Simulation summary

Ta6W5Nb (Immm) by MACE-MPA-0 (machine-learned potential) → shear modulus (Hill average) 79.09 GPa, Young's modulus (Hill average) 216.1 GPa, Poisson's ratio (Hill average) 0.366, longitudinal speed of sound in a polycrystal 4.720 km/s, transverse speed of sound in a polycrystal 2.171 km/s, elastic Debye temperature 281.6 K
Cd2SeTe (P3m1) by PET-OMAD-S (machine-learned potential) → formation energy -0.45 eV per atom
MnTeS2 (R-3m), under biaxial strain of -2% in the (0001) plane by HSE06 hybrid DFT → calculated band gap 0.00 eV
CsCuF3 (P4/mbm) by PBEsol+SOC → net magnetic moment 0.04 μB per atom
PtTa2Te6 (C2/m), under 2 GPa by vdW-DF → density of states within about 0.2 eV of the Fermi level 0.423 states/eV per atom
Mo2SSe3 (Pm) by r2SCAN+rVV10 → density 6.172 g/cm³, mean distance to the nearest neighbour 2.479 Å, lattice constant a 5.927 Å, lattice constant b 3.261 Å, lattice constant c 6.415 Å, β of the conventional cell 90.07 °
AlFe (Pm-3m) by DFT (PBEsol) → density 5.967 g/cm³, mean distance to the nearest neighbour 2.465 Å, lattice constant a 2.846 Å, mean distance from the Al site to its 12 nearest neighbours 2.592 Å [experiment: density = 5.6 g/cm³, a = 2.895 Å (cubic, cP2)]
BaNbP2 (R-3m) by DFT (PBEsol) → formation energy -0.85 eV per atom
LiLa2FeO6 (R-3), +0.75% [0001] uniaxial strain by HSE06 hybrid DFT (remark: not the ground state) → mean electron effective mass 1.59 electron masses
BaAl2ZrO6 (R32), under 3 GPa by DFT (PBEsol) → hole mass (harmonic mean over directions) 1.014 m_e
Ti2SiBiTe2 (P-4m2) by DFT-LDA → volume 20.5 Å³ per atom
BiTe2Cl4 (P-1) by HSE06+D3 → density 4.205 g/cm³, mean distance to the nearest neighbour 2.657 Å, lattice constant a 7.207 Å, lattice constant b 7.412 Å, lattice constant c 9.234 Å, mean distance from the Cl site to its first shell of neighbours 2.727 Å
C12H10N2Te2 (P1), under 3 GPa by r2SCAN+D3(BJ) → lattice constant a 5.035 Å, lattice constant b 6.711 Å, lattice constant c 8.463 Å, density 2.761 g/cm³, mean distance to the nearest neighbour 1.246 Å, shortest distance from C to its first shell of neighbours 1.086 Å
PdRu8 (I4/mmm) by MACE-MPA-0 (machine-learned potential) → elastic constant C44 220.7 GPa, Poisson's ratio (Hill average) 0.240, longitudinal speed of sound in a polycrystal 6.556 km/s, transverse speed of sound in a polycrystal 3.837 km/s, elastic Debye temperature 523.4 K
Ca2BiI (R-3m), in the Sr2BiI lattice by DFT (PBEsol) → hole mass (harmonic mean over directions) 0.360 m_e, shear modulus (Hill average) 6.81 GPa, Young's modulus (Hill average) 17.59 GPa, elastic constant C11 33.30 GPa, elastic constant C12 9.18 GPa
C7H5NO5 (P-1), under biaxial strain of +0.8% in the (100) plane by r2SCAN+D3(BJ) (remark: doubtful) → mean electron effective mass 3.60 electron masses